According to r²SCAN+rVV10, K3FrSe2 (space group Pmc2_1) has a V/N of 36.2 Å³ per atom.

At the r²SCAN level, Lu3PtAl3Si2 (space group P-62m) shows a NN Al–Si separation of 2.63 Å, a NN Pt–Al separation of 2.63 Å and a NN Lu–Pt separation of 2.83 Å.

According to r²SCAN+rVV10, PtSnSe4 (space group P2/m) has a G-modulus of 23.7 GPa, an E of 59.3 GPa, a lateral contraction ratio ν of 0.25, a ρ of 7.34 g/cm^3, a bulk modulus of elasticity of 27.0 GPa and a universal elastic anisotropy index of 5.1.

According to r²SCAN+rVV10, Ta2MnS6 (space group C2/m) has a linear pressure coefficient of Eg of -3.4 meV/GPa, a theoretical band gap volume deformation potential of 0.11 eV, a theoretical direct band gap deformation potential ∂Eg,dir/∂ln V of 0.52 eV, a logarithmic derivative of the magnetic moment with respect to volume of 0.17 and a bulk modulus of elasticity of 32.4 GPa.

According to r²SCAN+rVV10, HgTl2Cl2 (space group Cmcm) has an n-type DOS effective mass of 0.40 m₀, a Nc at 300 K of 6.3e+18 cm⁻³, an energy difference between the first and second conduction bands of 0.22 eV, a hole effective mass of 0.39 m₀, a density of states effective mass of holes of 0.44 m₀ and a valence-band effective DOS at 300 K of 7.3e+18 cm⁻³.

According to r²SCAN, CsMnH3 (space group P63/mmc) has an average Bader charge of Cs of 0.78 e, an average Bader charge of Mn of 1.07 e and an average Bader charge of H of -0.62 e.

At the r²SCAN+rVV10 shifted to the HSE06 gap level, C14H12O8Zn2 (space group I4_1/a) shows a long-wavelength refractive index of 1.66, an ε∞ of 2.75, a RI at 589 nm of 1.68, a birefringence in the long-wavelength limit of 0.034, a birefringence (λ = 589 nm) of 0.036 and an Abbe coefficient of 57.

At the r²SCAN level, Zn6NiZr2 (space group P-3m1) shows a ρ × λ (worst axis) of 20.8 ×10⁻¹⁶ Ω m².